Sb₃Se₂ in R3̄m, S_Se, 1 in every 14 substituted by DFT-LDA => mean density of states in a window of roughly ±0.4 eV centred on EF 0.521 states/eV per atom